DFT results

At the DFT (r2SCAN) level, the (111) face of cubic Cu3Li [Pm-3m] shows a surface energy of 1.21 J/m^2.

According to r2SCAN+rVV10, the (11-26) face of rhombohedral Al2Ge3Se2 [R-3m] has a surface energy of 0.96 J/m^2.

At the DFT (r2SCAN) level, the (100) face of monoclinic WCdSr2O6 (remark: perhaps lowered by a distortion) shows a surface energy of 1.04 J/m^2.

According to r2SCAN+rVV10, the (101) face of orthorhombic Ge2ON2 [Imm2] has a surface energy of 1.98 J/m^2.

According to DFT (r2SCAN), the (11-2) face of monoclinic Os10Ta3Zr2Sc5 [C2/m] has a surface energy of 3.01 J/m^2.

According to DFT (r2SCAN), the (102) surface of Fe3CrN4 [P-4m2] has a surface energy of 1.46 J/m^2.

At the r2SCAN+rVV10 level, the (11-23) surface of InSBr [R3m] (remark: perhaps lowered by a distortion) shows a surface energy of 0.47 J/m^2.

At the DFT (r2SCAN) level, the (100) face of orthorhombic NiP [Cmc2_1] (non-spin-polarized) shows a surface energy of 0.94 J/m^2.

At the r2SCAN+rVV10 level, the (10-10) surface of TlVCl3 [P63/mmc] shows a surface energy of 0.20 J/m^2.

At the r2SCAN+rVV10 level, the (10-10) surface of Al13AsP10S3 [P3] shows a surface energy of 0.99 J/m^2.

At the r2SCAN+rVV10 level, the (10-11) face of hexagonal GaBa3N3 [P6_3/m] shows a surface energy of 0.64 J/m^2.

According to DFT (r2SCAN), the (100) face of monoclinic TaIrSr2O6 [P2_1/c] has a surface energy of 1.76 J/m^2.

According to DFT (r2SCAN), the (110) surface of Cs16Rb8La8H4OF42 [P1] (remark: perhaps lowered by a distortion) has a surface energy of 0.25 J/m^2.

At the DFT (r2SCAN) level, the (20-23) surface of ScZr2SnN2 [P63/mmc] shows a surface energy of 1.55 J/m^2.

According to DFT (r2SCAN), the (131) face of orthorhombic ZrHf2LuN5 [Cmcm] has a surface energy of 1.81 J/m^2.

According to r2SCAN+rVV10, the (023) face of orthorhombic BaSb2Te4 [Cmcm] has a surface energy of 0.35 J/m^2.

According to r2SCAN+rVV10, the (100) face of tetragonal In2TeSe4 [I4/m] has a surface energy of 0.36 J/m^2.

At the DFT (r2SCAN) level, the (010) face of orthorhombic Ta3HfSi2 [Fmm2] shows a surface energy of 2.92 J/m^2.

At the r2SCAN+rVV10 level, the (201) face of monoclinic Bi2Cs4O5 [C2/m] (remark: may be polar) shows a surface energy of 0.32 J/m^2.

According to r2SCAN+rVV10, the (10-11) face of rhombohedral TlSbO3 [R3m] (remark: may be polar) has a surface energy of 0.97 J/m^2.

According to DFT (r2SCAN), the (10-11) face of Ni3Ti-type Pd3Hf has a surface energy of 2.05 J/m^2.

According to DFT (r2SCAN), the (112) surface of Sr2ZnTaO5F [Pc] has a surface energy of 1.06 J/m^2.

At the DFT (r2SCAN) level, the (001) surface of TlRh2O4 [P21/m] shows a surface energy of 0.19 J/m^2.

At the r2SCAN+rVV10 level, the (001) face of orthorhombic TaCoTe4 [Pmn2_1] (non-spin-polarized) shows a surface energy of 0.20 J/m^2.

At the DFT (r2SCAN) level, the (001) face of triclinic IrNi3As3Se5 [P1] (non-spin-polarized) shows a surface energy of 0.49 J/m^2.

According to DFT (r2SCAN), the (111) surface of CsInS2 [C2/c] has a surface energy of 0.35 J/m^2.

According to DFT (r2SCAN), the (0001) face of rhombohedral Zr10Te11 [R3m] has a surface energy of 0.06 J/m^2.

At the DFT (r2SCAN) level, the (101) surface of La3SmNi4 [Pm] (no spin) shows a surface energy of 0.94 J/m^2.

According to DFT (r2SCAN), the (100) face of cubic Ti7ZrN8 [Fm-3m] has a surface energy of 1.46 J/m^2.

According to r2SCAN+rVV10, the (01-11) face of trigonal Mg2BaN2 [P-3m1] has a surface energy of 0.73 J/m^2.

At the DFT (r2SCAN) level, the (10-1) face of monoclinic CoGeAs [P2_1/c] shows a surface energy of 1.16 J/m^2.

At the DFT (r2SCAN) level, the (010) face of orthorhombic Al8Fe2CaSi2 [Cmcm] (non-spin-polarized) shows a surface energy of 1.39 J/m^2.